[r2SCAN+rVV10+SOC] AgAu3Zn8Zr4 [Imm2] (remark: doubtful: it includes the strain energy of another functional's geometry): excess enthalpy over a mechanical mixture of Cmcm ZrAuZn2 and Cmcm ZrAgZn2 = 1.535 meV atom⁻¹
[r2SCAN+rVV10+SOC] Ag3AuZn8Zr4 [Imm2] (remark: doubtful: it includes the strain energy of another functional's geometry): excess enthalpy over a mechanical mixture of Cmcm ZrAuZn2 and Cmcm ZrAgZn2 = 1.591 meV atom⁻¹